r²SCAN gives Fe₃Pd₂SiSe₁₂ [C2/c, No. 15] a max. atomic moment of 3.02 μB, a μ_0M of 0.00 T, an absolute spin polarisation at the Fermi level of 0.00 % and a magnetic energy difference ΔE = E_other − E_FM (lowest-energy other order) of -148 meV per magnetic atom.
r²SCAN+U gives SnV₄O₉ [P4/n, No. 85] a max. atomic moment of 0.70 μB, a μ_0M of 0.00 T and a magnetic energy difference ΔE = E_other − E_FM (lowest-energy other order) of -5.2 meV per magnetic atom.
r²SCAN gives Li3NiIr5Zn [P1] (remark: the magnetic order is undecided) a max. atomic moment of 0.54 μB, a μ_0M of 0.06 T, an absolute spin polarisation at the Fermi level of 8 % and a magnetic energy difference ΔE = E_other − E_FM (lowest-energy other order) of 2 meV per magnetic atom.
r²SCAN gives YIr₂O₆ [P3̄1m, No. 162] a max. atomic moment of 0.63 μB, a μ_0M of 0.00 T and a magnetic energy difference ΔE = E_other − E_FM (lowest-energy other order) of -9 meV per magnetic atom.
r²SCAN+rVV10 predicts that VTe₄ [P4/mcc, No. 124] has a max. atomic moment of 1.83 μB, a μ_0M of 0.00 T and a magnetic energy difference ΔE = E_other − E_FM (lowest-energy other order) of -56 meV per magnetic atom.
r²SCAN gives Sr₂Al [C2/m, No. 12] (remark: the magnetic order is undecided) a max. atomic moment of 0.03 μB, a μ_0M of 0.02 T and an absolute spin polarisation at the Fermi level of 9 %.
r²SCAN+U predicts that KCoMn₂O₆ [P3̄1m, No. 162] (remark: the magnetic order is undecided) has a max. atomic moment of 2.66 μB, a μ_0M of 0.52 T and a magnetic energy difference ΔE = E_other − E_FM (lowest-energy other order) of 0.0 meV per magnetic atom.
r²SCAN gives Gd₃Au₅O₁₂ [C2/c, No. 15] (remark: the magnetic order is undecided) a max. atomic moment of 6.87 μB, a μ_0M of 0.00 T and a magnetic energy difference ΔE = E_other − E_FM (lowest-energy other order) of -1.2 meV per magnetic atom.
r²SCAN gives Cs₃KGe [I4̄3m, No. 217] a max. atomic moment of 0.03 μB, a μ_0M of 0.00 T and an absolute spin polarisation at the Fermi level of 0.00 %.
r²SCAN gives Li₃Mn₃Sn₂ [C2/m, No. 12] a max. atomic moment of 4.09 μB, a μ_0M of 0.29 T, an absolute spin polarisation at the Fermi level of 48 % and a magnetic energy difference ΔE = E_other − E_FM (lowest-energy other order) of -179 meV per magnetic atom.
r²SCAN+rVV10 gives NbSi2AsP3 [R3m] (remark: the magnetic order is undecided) a max. atomic moment of 0.36 μB, a μ_0M of 0.06 T, an absolute spin polarisation at the Fermi level of 43 % and a magnetic energy difference ΔE = E_other − E_FM (lowest-energy other order) of 2 meV per magnetic atom.
r²SCAN+U gives PbBiFeTiO₆ [R3, No. 146] a max. atomic moment of 3.96 μB, a μ_0M of 0.00 T and a magnetic energy difference ΔE = E_other − E_FM (lowest-energy other order) of -13 meV per magnetic atom.
When Rh2MnPb (Fm-3m) is measured, the saturation moment per atom is 1.03 μB (L2_1). r²SCAN gives Rh₂MnPb [Fm3̄m, No. 225] a max. atomic moment of 4.08 μB, a μ_0M of 0.91 T and an absolute spin polarisation at the Fermi level of 58 %.
r²SCAN predicts that La₆In₂B [Fm3̄m, No. 225] has a max. atomic moment of 0.07 μB, a μ_0M of 0.06 T and an absolute spin polarisation at the Fermi level of 15 %.
r²SCAN gives MgCrCo₂P₂ [P2₁/m, No. 11] a max. atomic moment of 2.81 μB, a μ_0M of 0.00 T, an absolute spin polarisation at the Fermi level of 0.00 % and a magnetic energy difference ΔE = E_other − E_FM (lowest-energy other order) of -104 meV per magnetic atom.
r²SCAN gives Mn₂Fe₃Co₄ [I4/mmm, No. 139] a max. atomic moment of 3.41 μB, a μ_0M of 0.00 T, an absolute spin polarisation at the Fermi level of 0.00 % and a magnetic energy difference ΔE = E_other − E_FM (lowest-energy other order) of -46 meV per magnetic atom.
r²SCAN gives MnAl6C5 [P2/c] a max. atomic moment of 4.12 μB, a μ_0M of 0.00 T and a magnetic energy difference ΔE = E_other − E_FM (lowest-energy other order) of -71 meV per magnetic atom.
r²SCAN+U predicts that Sm7Mo7O30 [R-3] (remark: 4f moments left out; the magnetic order is undecided) has a max. atomic moment of 1.67 μB, a μ_0M of 0.06 T and a magnetic energy difference ΔE = E_other − E_FM (lowest-energy other order) of 0.0 meV per magnetic atom.
When MnCoSb (F-43m) is measured, the saturation moment per atom is 1.33 μB (C1b). r²SCAN gives C1b MnCoSb a max. atomic moment of 3.68 μB, a μ_0M of 0.73 T, an absolute spin polarisation at the Fermi level of 68 % and a magnetic energy difference ΔE = E_other − E_FM (lowest-energy other order) of 9.3 meV per magnetic atom.
r²SCAN gives KMn2As2 [I4/mmm] a max. atomic moment of 3.78 μB, a μ_0M of 0.00 T, an absolute spin polarisation at the Fermi level of 0.00 % and a magnetic energy difference ΔE = E_other − E_FM (lowest-energy other order) of -240 meV per magnetic atom.
r²SCAN+U predicts that W₂O₅ [C2/c, No. 15] has a max. atomic moment of 0.38 μB, a μ_0M of 0.00 T and a magnetic energy difference ΔE = E_other − E_FM (lowest-energy other order) of -4 meV per magnetic atom.
r²SCAN+U gives MnTiSiO₅ [P1̄, No. 2] a max. atomic moment of 4.13 μB, a μ_0M of 0.00 T and a magnetic energy difference ΔE = E_other − E_FM (lowest-energy other order) of -1 meV per magnetic atom.
r²SCAN+U gives Ca2NbMoO6 [P21/c] a max. atomic moment of 1.68 μB, a μ_0M of 0.00 T and a magnetic energy difference ΔE = E_other − E_FM (lowest-energy other order) of -22 meV per magnetic atom.
r²SCAN gives MgTaN₂ [P6₃/mmc, No. 194] (remark: the magnetic order is undecided) a max. atomic moment of 0.25 μB, a μ_0M of 0.20 T, an absolute spin polarisation at the Fermi level of 60 % and a magnetic energy difference ΔE = E_other − E_FM (lowest-energy other order) of 0.0 meV per magnetic atom.
r²SCAN+rVV10 gives Ti₃Ta [Fm3̄m, No. 225] a max. atomic moment of 0.97 μB, a μ_0M of 0.23 T and an absolute spin polarisation at the Fermi level of 14 %.
r²SCAN+U predicts that LiNi2O4 [I41/amd] (remark: the magnetic order is undecided) has a max. atomic moment of 0.67 μB, a μ_0M of 0.18 T, an absolute spin polarisation at the Fermi level of 100 % and a magnetic energy difference ΔE = E_other − E_FM (lowest-energy other order) of 2 meV per magnetic atom.
r²SCAN predicts that PaUTi [P6₃/mmc, No. 194] has a max. atomic moment of 1.31 μB, a μ_0M of 0.00 T, an absolute spin polarisation at the Fermi level of 0.00 % and a magnetic energy difference ΔE = E_other − E_FM (lowest-energy other order) of -73 meV per magnetic atom.
r²SCAN+U predicts that Ni₃MnSc₄O₁₂ [P1̄, No. 2] has a max. atomic moment of 2.65 μB, a μ_0M of 0.42 T and a magnetic energy difference ΔE = E_other − E_FM (lowest-energy other order) of 6 meV per magnetic atom.
r²SCAN gives La₄TiNb₄O₁₅ [R3̄c, No. 167] a max. atomic moment of 0.54 μB, a μ_0M of 0.08 T, an absolute spin polarisation at the Fermi level of 45 % and a magnetic energy difference ΔE = E_other − E_FM (lowest-energy other order) of 6 meV per magnetic atom.
r²SCAN+U gives CaNi₂F₆ [P3̄1m, No. 162] (remark: the magnetic order is undecided) a max. atomic moment of 1.75 μB, a μ_0M of 0.41 T and a magnetic energy difference ΔE = E_other − E_FM (lowest-energy other order) of 0.0 meV per magnetic atom.